We ran HSE06 on Al1 Mg1 Ni2 [Fm-3m] and found that its bulk modulus is 130 GPa.
When Cd1 Hg1 Mg1 S3 [P3m1] is calculated with PET-MAD-S 1.6+D3(BJ) (machine-learned potential), the bulk modulus is 59 GPa.
When Ge1 Li1 P1 [R3m] is calculated with PBEsol, the bulk modulus is 44 GPa.
We ran Stillinger-Weber (force field) on Hg1 Te7 Zn6 [R3m] and found that its bulk modulus is 50 GPa.
We ran rev-vdW-DF2 on Se2 Te2 W1 Zr1 [P-3m1] and found that its bulk modulus is 38 GPa.
We ran r2SCAN on Ga2 Mg1 Pd5 [I4/mmm] and found that its bulk modulus is 147 GPa.
When Mg3 S6 Se2 Zn5 [P3m1] is calculated with PET-MAD-S 1.6 (machine-learned potential), the bulk modulus is 64 GPa.
We ran r2SCAN on Co2 Mn1 [Fd-3m] (same cell size and shape as TiCo2) and found that its bulk modulus is 187 GPa.
We ran HSE06 on Zr6SnBi2 [P-62m] and found that its bulk modulus is 112 GPa.
When Al1 Co2 Nb1 [Amm2] is calculated with PET-OMat-S (machine-learned potential), the bulk modulus is 173 GPa.
We ran vdW-DF on ZrPd2O6 [P-31m] and found that its bulk modulus is 176 GPa.
When Cu1 Pt2 Zr1 [I4/mmm] is calculated with SevenNet-0 (machine-learned potential), the bulk modulus is 202 GPa.